formula  case  method  remark  result
hydroxylated m-HfO2(-111) slab with 2.3 singly coordinated and 2.3 bridge-bonded OH groups per nm² of surface  C atom (in C8H13HfO; bonded to 3 C and Hf) of the adsorbed product of the step O-H* + Hf(MeCp)2Me(OMe) → O-Hf(MeCp)Me(OMe)* + MeCpH, coverage 0.76 per nm²  r2SCAN+rVV10  the product may have lower forms  length of the shortest carbon–carbon bond 1.41 Å; d_max(C–C) 1.49 Å; C-Hf bond distance 2.59 Å; height along the surface normal, measured from the adsorbate-free slab's topmost heavy atom 2.7 Å
amorphous form of InGaZnO4  O atom (bonded to 2 In and 1 Ga at 1.88 to 2.22 Å), defect-free, quenched sample 1  DFT-r2SCAN  such values missed their lab check; a learned potential made the glass  ¹⁷O NMR quadrupolar coupling parameter C_Q 4.20 MHz; electric field gradient asymmetry parameter 0.58